Simulation summary

Calculations on Au4Mg5Zn4 (I4/m) with r²SCAN yield an energy width ΔE of the hyperbolic window of 0.00 eV and an average interband ε₂ between 800 and 2500 nm of 68. With r²SCAN, we obtain for LaPd7 (Fm-3m) a volume-specific absorption cross-section σ_abs/V of a small sphere in H₂O (400–700 nm) of 19 μm²/μm³ and a volume-specific absorption cross-section σ_abs/V of a small sphere in H₂O (700–1350 nm) of 6.1 μm²/μm³. With HSE06, we obtain for CaF9Pd3 (Cc) a computed bandgap of 2.2 eV. Calculations on AcBi2Na3Se6 (C2/m) with r2SCAN+rVV10 yield an electron effective mass along b of 0.43 m₀, an electron effective mass at 6° from the a axis of 0.53 m₀ and a conduction-band effective mass at 6° from the normal to the (001) plane of 4.0 m₀. With r²SCAN, we obtain for CoNi6Pt (P-6m2) a V/N of 11 Å³/atom. With HSE06, we obtain for CuIrO4 (I41md) a computed minimum vertical gap between the valence and conduction bands of 1.23 eV. With r2SCAN+rVV10, we obtain for BaLi2SnTe4 (I-42m) an average Bader volume of Li of 4.5 Å³, an average Bader volume of Ba of 29.2 Å³, an average Bader volume of Sn of 23.6 Å³ and an average Bader volume of Te of 50.9 Å³. Calculations on HfTi3Bi (C2/m) with r²SCAN yield a V/N of 20 Å³/atom. With r2SCAN+rVV10, we obtain for Ba6Br3P2Te (C2/m) a formation enthalpy of -1.9 eV atom⁻¹. With r2SCAN+rVV10, we obtain for Cl4EuRa (P4/mmm) an electron effective mass for density of states calculations of 0.31 m₀, a NC (300 K) of 4.2e+18 cm^-3, an energy separation to the next conduction band of the same spin of 0.75 eV, an energy separation to the opposite-spin conduction band minimum of 0.25 eV, a hole DOS effective mass of 17 m₀ and an effective density of states at the valence band edge at 300 K of 1.8e+21 cm^-3. With r2SCAN+U shifted to the HSE06 gap, we obtain for CrK2O4Sc (P2/m) a n(589 nm, E ⊥ ab) of 1.86, an a-axis refractive index at 589 nm of 1.96 and a refractive index for 589 nm light polarised parallel to the b-axis of 1.97. Calculations on GaIn2Zn (P4/mmm) with r²SCAN yield a (ρλ)_max (worst transport axis) of 7.64 ×10⁻¹⁶ Ω m². Calculations on Ag3AmS3 (R-3) with r²SCAN yield an Ag 4d contribution to N(EF) in states per eV per Ag atom of 0.067, an Am 6d contribution to N(EF) in states per eV per Am atom of 0.040, an Am 5f contribution to N(EF) in states per eV per Am atom of 1.96 and a S 3p contribution to N(EF) in states per eV per S atom of 0.26. With r²SCAN, we obtain for BiCuPdS3 (P212121) a C11 of 63.6 GPa, a C12 of 45.7 GPa, a C13 of 54.0 GPa, a C22 of 93.4 GPa, a C23 of 52.9 GPa and a C33 of 102 GPa. Calculations on ClCuErO6Te2 (P21/c) with r²SCAN (remark: 4f levels left out) yield an energy above the ground-state hull of 0.0 meV per atom, a crystal density of 5.73 g/cc and a net non-4f magnetic moment of 0.00 μB per formula unit. With r²SCAN, we obtain for CFeNiSc2 (P4/mmm) an Im ε_inter at ħω = 0.5 eV of 41, an Im ε_inter at ħω = 0.75 eV of 34, an Im ε_inter at ħω = 1 eV of 31, an Im ε_inter at ħω = 1.25 eV of 25, an Im ε_inter at ħω = 1.5 eV of 15 and an Im ε_inter at ħω = 2 eV of 15.